First-principles data

Compound	Symmetry	System	Method	Remark	Result
trigonal ZrGeSiO6	P312	-	DFT-r2SCAN	-	bulk modulus K 251 GPa
FePdAs3Se	P21	double counting: fixed, bands: r2scan, kelvin: 600	r2SCAN+DMFT at 600 K with a fixed double counting, paramagnetic	-	theoretical paramagnetic-phase band gap from dynamical mean-field theory 0.0 eV; DFT+DMFT mass enhancement factor 1.21; Sommerfeld constant per formula unit calculated within DMFT 7.8 mJ/(mol K²); DMFT long-time local moment along one axis in the paramagnetic state, maximum over sites 0.25 Bohr magnetons; largest DMFT instantaneous on-site magnetic moment (z component) 1.59 Bohr magnetons
NaBaP	P63/mmc	(0001) surface	DFT-r2SCAN	perhaps lowered by a distortion	γ_surf 0.55 J/m2
tetragonal Fe2O(O2)2	I422	transition: Néel	HSE06 fit to orders, Monte Carlo	-	T_N (HSE06, fit to magnetic configurations) 545 K